Calculated properties

| Formula | Space group | Case | Theory | Remark | Smallest-magnitude principal value of the ⁶⁹Ga hyperfine tensor [MHz] | ⁶⁹Ga principal hyperfine coupling constant (second largest in magnitude) [MHz] | Largest-magnitude principal value of the ⁶⁹Ga hyperfine tensor [MHz] |
|---|---|---|---|---|---|---|---|
| beta-gallium(III) oxide | No. 12 | Al dopant on a Ga site next to a Fe dopant on a Ga site, charge +1, spin 2, on the Ga site with 6 O at a mean 2.00 Å and the Ga site with 6 O at a mean 2.00 Å, about C1 symmetry, nucleus: Ga with 4 O at 1.82 to 1.90 Å, 3.29 Å from the atom with the most spin | HSE06 | the ground state is unsure; the isotropic part lacks core polarization | 6.89 | 7.09 | 9.48 |
| gallium nitride | - | In dopant on a Ga site next to a Mn dopant on a Ga site, charge +1, spin 3/2, about C1 symmetry, nucleus: Ga with 4 N at 1.93 to 1.97 Å, 3.21 Å from the atom with the most spin | HSE06 | the isotropic part lacks core polarization | 22.6 | 23.3 | 28.4 |
| gallium arsenide | - | W dopant on a Ga site, charge 0, spin 1/2, about D2d symmetry, nucleus: Ga with 4 As at 2.45 to 2.46 Å, 8.02 Å from the atom with the most spin, mean of 4 alike | HSE06 | the ground state is unsure; the isotropic part lacks core polarization | 5.70 | 5.74 | 6.91 |